the gas-phase dissociation tBuCHO → (CH3)3CCO + H, parent molecule: 2,2-dimethylpropanal by B2GP-PLYP-D3(BJ)//ωB97X-D3(BJ) (remark: not checked against measurements) → bond cleavage energy at 0 K 3.68 eV